GGA-PBEsol run on NiSi₂ (nickel disilicide) (#225), additional atom of aluminum, on a Si site, having kicked out the Si atom (remark: not checked against measurements; a lower pair with a displaced host atom isn't counted; the real crystal may never be dilute in its defects) finished: ΔE_f relative to the most stable Al site (Ni-rich limit set by E_f = 0 for a native defect) = 4.04 eV, ΔE_f relative to the most stable Al site (Si-rich limit set by E_f = 0 for a native defect) = 3.33 eV, E_f − E_f,min for Al sites at mid-range chemical potentials = 3.68 eV